Task: estimate the EAM (force field) result for beta1-AlCu3.
Answer: energy relative to the Pmmm structure 60.21 meV/atom

Q: What does DFT (PBE) give for Pb2SSe (R-3m)?
A: The energy relative to the Pmmm structure is -5.71 meV/atom.